At the DFT-PBEsol level, LiBe3Al2 (space group P63/mmc) shows a shear modulus of elasticity of 53 GPa and a Young modulus of 130 GPa.

According to DFT-r2SCAN, CsB2PO6 (space group Pna2_1, No. 33) has a shear modulus of elasticity of 30 GPa and a Young modulus of 67 GPa.